| Compound | Case | Theory | Remark | Result |
|---|---|---|---|---|
| amorphous InGaZnO4 quenched at 270 K/ps | In atom (with a share of the trapped electrons; neighbours O at 2.10, 2.13, 2.26 and 2.47 Å; nearest metal In at 2.75 Å; 2.95 Å from the defect) at interstitial H (charge -1; as a hydroxyl; nearest metals Zn at 2.3 Å, Zn at 2.4 Å, In at 3.0 Å, Ga at 3.0 Å and In at 3.0 Å) | LAK on r2SCAN geometries | such values missed their lab check, which had only other elements; a learned potential made the glass; metals trap two of the electrons, and in HSE06 such forms are almost never as stable as charge +1 | ¹¹⁵In quadrupolar coupling constant C_Q -360 MHz; EFG tensor asymmetry 0.62 |
| amorphous In-Zn-O with In:Zn = 5:1 | In atom (bonded to 5 O; 3.72 Å from the defect) at an O vacancy (charge +2; the missing O was bonded to 3 In; nearest metals In at 2.5 Å, In at 2.6 Å, In at 2.6 Å, In at 3.4 Å and In at 3.4 Å) | DFT (r2SCAN) | such values missed their lab check, which had only other elements; a learned potential made the glass | ¹¹⁵In quadrupolar coupling constant C_Q -250 MHz; EFG tensor asymmetry 0.55 |
| amorphous In-Ga oxide (In:Ga = 1:5) | In atom (with a share of the trapped electrons; neighbours O at 2.17, 2.21, 2.24, 2.32 and 2.33 Å; nearest metal Ga at 2.66 Å; 1.94 Å from the defect) at an O vacancy holding one H (charge -1; as H on metal; the missing O was bonded to 1 In and 2 Ga; nearest metals Ga at 1.7 Å, In at 1.9 Å, Ga at 2.1 Å, Ga at 3.1 Å and Ga at 3.6 Å) | HSE06 on r2SCAN geometries | such values missed their lab check, which had only other elements; a learned potential made the glass; metals trap two of the electrons, and in HSE06 such forms are almost never as stable as charge +1 | ¹¹⁵In quadrupolar coupling constant C_Q -258 MHz; EFG tensor asymmetry 0.51 |
| amorphous In-Ga-Zn oxide (In:Ga:Zn = 1:1:2) | In atom (bonded to 5 O; 2.26 Å from the defect) at an O vacancy (charge +2; the missing O was bonded to 2 In and 2 Zn; nearest metals Zn at 1.8 Å, In at 2.3 Å, In at 2.3 Å, Zn at 2.8 Å and Ga at 3.3 Å) | DFT (r2SCAN) | such values missed their lab check, which had only other elements; a learned potential made the glass | ¹¹⁵In quadrupolar coupling constant C_Q 247 MHz; EFG tensor asymmetry 0.56 |
| amorphous mixed oxide of indium, gallium and zinc in the atomic proportions 1:1:4 | In atom (bonded to 4 O; to 5 O without the defect; 2.54 Å from the defect) at an O vacancy holding one H (charge +1; as H on metal; the missing O was bonded to 1 In, 1 Ga and 2 Zn; nearest metals Ga at 1.8 Å, Zn at 2.0 Å, In at 2.5 Å, Zn at 2.6 Å and Ga at 3.2 Å) | DFT (r2SCAN) | such values missed their lab check, which had only other elements; a learned potential made the glass | ¹¹⁵In quadrupolar coupling constant C_Q 266 MHz; EFG tensor asymmetry 0.43 |
| amorphous In-Ga-Zn oxide (In:Ga:Zn = 3:1:1) | In atom (bonded to 5 O; 3.84 Å from the defect) at an O vacancy (charge +2; the missing O was bonded to 3 In; nearest metals In at 2.2 Å, In at 2.5 Å, In at 3.1 Å, Ga at 3.5 Å and In at 3.5 Å) | HSE06 on r2SCAN geometries | such values missed their lab check, which had only other elements; a learned potential made the glass | ¹¹⁵In quadrupolar coupling constant C_Q -266 MHz |
| amorphous In-Ga-Zn oxide (In:Ga:Zn = 10:1:1) | In atom (bonded to 5 O; 3.97 Å from the defect) at an O vacancy holding two H (charge +2; as one H on metal and a hydroxyl; the missing O was bonded to 2 In and 1 Ga; nearest metals Ga at 1.8 Å, In at 2.0 Å, In at 2.3 Å, In at 3.2 Å and In at 3.5 Å) | DFT (r2SCAN) | such values missed their lab check, which had only other elements; a learned potential made the glass; the sign means little, as η is near 1 | ¹¹⁵In quadrupolar coupling constant C_Q 256 MHz; EFG tensor asymmetry 0.93 |
| amorphous mixed oxide of indium, gallium and zinc in the atomic proportions 4:1:1 | In atom (bonded to 6 O; 3.58 Å from the defect) at an O vacancy (charge +2; the missing O was bonded to 3 In and 1 Ga; nearest metals Ga at 2.3 Å, In at 2.6 Å, In at 2.6 Å, In at 2.6 Å and Zn at 2.7 Å) | HSE06 on r2SCAN geometries | such values missed their lab check, which had only other elements; a learned potential made the glass | ¹¹⁵In quadrupolar coupling constant C_Q 232 MHz |
| amorphous In-Ga-Zn oxide (In:Ga:Zn = 3:2:1) | In atom (bonded to 5 O at 2.07 to 2.24 Å), defect-free, quenched sample 7 | r2SCAN with semicore states | such values missed their lab check, which had only other elements; a learned potential made the glass | ¹¹⁵In quadrupolar coupling constant C_Q 377 MHz |
| amorphous In-Zn-O with In:Zn = 1:2 | In atom (bonded to 5 O at 2.07 to 2.51 Å), pristine, quenched model 6 | r2SCAN with semicore states | such values missed their lab check, which had only other elements; a learned potential made the glass | ¹¹⁵In quadrupolar coupling constant C_Q -156 MHz |
| amorphous In-Ga-O with In:Ga = 2:1 | In atom (bonded to 6 O at 2.05 to 2.52 Å), pristine, quenched model 8 | LAK on r2SCAN geometries | such values missed their lab check, which had only other elements; a learned potential made the glass | ¹¹⁵In quadrupolar coupling constant C_Q 337 MHz |
| amorphous In-Ga-O with In:Ga = 3:1 | In atom (bonded to 5 O; 3.30 Å from the defect) at an O vacancy (charge 0; the missing O was bonded to 4 In; nearest metals In at 1.8 Å, In at 2.0 Å, In at 2.4 Å, In at 2.6 Å and In at 3.3 Å) | LAK on r2SCAN geometries | such values missed their lab check, which had only other elements; a learned potential made the glass; it may ionize in a larger cell | ¹¹⁵In quadrupolar coupling constant C_Q -284 MHz |
| amorphous In-Ga oxide (In:Ga = 1:2) | In atom (bonded to 6 O at 2.00 to 2.61 Å), defect-free, quenched sample 7 | LAK on r2SCAN geometries | such values missed their lab check, which had only other elements; a learned potential made the glass | ¹¹⁵In quadrupolar coupling constant C_Q -351 MHz |
| amorphous In2O3 | In atom (bonded to 6 O; 3.41 Å from the defect) at an O vacancy holding one H (charge +1; as H on metal; the missing O was bonded to 4 In; nearest metals In at 2.0 Å, In at 2.4 Å, In at 2.5 Å, In at 2.6 Å and In at 3.4 Å) | LAK on r2SCAN geometries | such values missed their lab check, which had only other elements; a learned potential made the glass | ¹¹⁵In quadrupolar coupling constant C_Q 126 MHz |
| amorphous mixed oxide of indium, gallium and zinc in the atomic proportions 2:1:1 | In atom (bonded to 5 O and 1 H; to 6 O without the defect; 1.97 Å from the defect) at an O vacancy holding one H (charge +1; as H on metal; the missing O was bonded to 1 In, 2 Ga and 1 Zn; nearest metals Ga at 1.8 Å, Zn at 1.8 Å, In at 2.2 Å, Ga at 2.9 Å and In at 3.7 Å) | LAK on r2SCAN geometries | such values missed their lab check, which had only other elements; a learned potential made the glass | ¹¹⁵In quadrupolar coupling constant C_Q 223 MHz |
| amorphous mixed oxide of indium, gallium and zinc in the atomic proportions 2:1:3 | In atom (bonded to 5 O and 1 H; to 6 O without the defect; 2.09 Å from the defect) at an O vacancy holding two H (charge +2; as one H on metal and a hydroxyl; the missing O was bonded to 4 In; nearest metals In at 2.2 Å, In at 2.2 Å, In at 2.5 Å, Zn at 3.0 Å and In at 3.1 Å) | DFT (r2SCAN) | such values missed their lab check, which had only other elements; a learned potential made the glass; includes a lasting rearrangement of the glass | ¹¹⁵In quadrupolar coupling constant C_Q -160 MHz; EFG tensor asymmetry 0.56 |
| amorphous mixed oxide of indium, gallium and zinc in the atomic proportions 3:1:2 | In atom (bonded to 5 O; 3.73 Å from the defect) at an O vacancy (charge +2; the missing O was bonded to 2 In and 1 Zn; nearest metals Zn at 2.2 Å, In at 2.6 Å, In at 2.6 Å, Zn at 2.9 Å and In at 3.1 Å) | HSE06 on r2SCAN geometries | such values missed their lab check, which had only other elements; a learned potential made the glass | ¹¹⁵In quadrupolar coupling constant C_Q 108 MHz |
| amorphous In-Ga-O with In:Ga = 1:1 | In atom (bonded to 5 O; to 4 O without the defect; 3.41 Å from the defect) at an O vacancy (charge +2; the missing O was bonded to 1 In and 2 Ga; nearest metals In at 2.2 Å, Ga at 2.4 Å, Ga at 2.8 Å, In at 2.9 Å and In at 3.4 Å) | DFT (r2SCAN) | such values missed their lab check, which had only other elements; a learned potential made the glass; includes a lasting rearrangement of the glass | ¹¹⁵In quadrupolar coupling constant C_Q 285 MHz; EFG tensor asymmetry 0.62 |
| amorphous In-Zn-O with In:Zn = 1:3 | In atom (bonded to 5 O; 3.89 Å from the defect) at an O vacancy (charge 0; the missing O was bonded to 4 Zn; nearest metals Zn at 1.2 Å, Zn at 1.5 Å, Zn at 2.6 Å, Zn at 3.0 Å and Zn at 3.0 Å) | HSE06 on r2SCAN geometries | such values missed their lab check, which had only other elements; a learned potential made the glass; it may ionize in a larger cell; includes a lasting rearrangement of the glass | ¹¹⁵In quadrupolar coupling constant C_Q 153 MHz |
| amorphous mixed oxide of indium, gallium and zinc in the atomic proportions 2:1:2 | In atom (bonded to 6 O at 2.12 to 2.33 Å), pristine, quenched model 5 | LAK on r2SCAN geometries | such values missed their lab check, which had only other elements; a learned potential made the glass | ¹¹⁵In quadrupolar coupling constant C_Q -196 MHz |
| amorphous In-Ga-Zn oxide (In:Ga:Zn = 2:3:1) | In atom (bonded to 6 O; 2.41 Å from the defect) at an O vacancy holding one H (charge -1; as H on metal; the missing O was bonded to 3 In and 1 Ga; nearest metals Ga at 2.0 Å, In at 2.3 Å, In at 2.3 Å, In at 2.4 Å and Ga at 2.8 Å) | DFT (r2SCAN) | such values missed their lab check, which had only other elements; a learned potential made the glass; it may ionize in a larger cell; metals trap two of the electrons, and in HSE06 such forms are almost never as stable as charge +1; includes a lasting rearrangement of the glass | ¹¹⁵In quadrupolar coupling constant C_Q 260 MHz; EFG tensor asymmetry 0.52 |
| amorphous In-Zn-O with In:Zn = 2:1 | In atom (bonded to 5 O at 2.11 to 2.30 Å), pristine, quenched model 4 | r2SCAN with semicore states | such values missed their lab check, which had only other elements; a learned potential made the glass; the sign means little, as η is near 1 | ¹¹⁵In quadrupolar coupling constant C_Q 268 MHz |
| amorphous mixed oxide of indium, gallium and zinc in the atomic proportions 1:2:1 | In atom (neighbours O at 2.06, 2.08, 2.10 and 2.10 Å; nearest metal Ga at 3.19 Å; 3.4 Å from the defect) at interstitial H (charge +1; as a hydroxyl; nearest metals Ga at 2.4 Å, Zn at 2.6 Å, Ga at 2.7 Å, Ga at 3.3 Å and In at 3.4 Å) | DFT (r2SCAN) | such values missed their lab check, which had only other elements; a learned potential made the glass | ¹¹⁵In quadrupolar coupling constant C_Q 187 MHz; EFG tensor asymmetry 0.82 |
| amorphous mixed oxide of indium, gallium and zinc in the atomic proportions 1:3:2 | In atom (bonded to 5 O; 3.70 Å from the defect) at interstitial H (charge +1; as a hydroxyl; nearest metals Ga at 2.5 Å, Ga at 2.5 Å, Ga at 3.3 Å, Zn at 3.4 Å and Ga at 3.5 Å) | LAK on r2SCAN geometries | such values missed their lab check, which had only other elements; a learned potential made the glass | ¹¹⁵In quadrupolar coupling constant C_Q -302 MHz |